According to PBEsol + non-self-consistent spin-orbit coupling on rescaled r2SCAN geometries, cubic tantalum carbide (Fm-3m) (remark: not checked against measurements) has a ballistic conductance per cross-sectional area of the bulk crystal for [011] transport at 300 K of 1.08 ×10¹⁵ S/m².

At the PBEsol + non-self-consistent spin-orbit coupling on rescaled r2SCAN geometries level, ZrSi2 (Cmcm) (remark: not checked against measurements) shows a ballistic conductance per cross-sectional area of the bulk crystal for [1-10] transport at 300 K of 0.241 ×10¹⁵ S/m².

At the PBEsol on rescaled r2SCAN geometries level, tetragonal Al3Hf (I4/mmm) (Strukturbericht D0_22) (remark: not checked against measurements) shows a ballistic conductance per cross-sectional area of the bulk crystal for [100] transport at 300 K of 0.521 ×10¹⁵ S/m².

According to r²SCAN, cubic tantalum nitride (Fm-3m) (remark: not checked against measurements) has a ballistic conductance per cross-sectional area of the bulk crystal for [100] transport at 300 K of 1.49 ×10¹⁵ S/m².

At the PBEsol on rescaled r2SCAN geometries level, cubic OsAl (Pm-3m) (remark: not checked against measurements) shows a ballistic conductance per cross-sectional area of the bulk crystal for [001] transport at 300 K of 1.27 ×10¹⁵ S/m².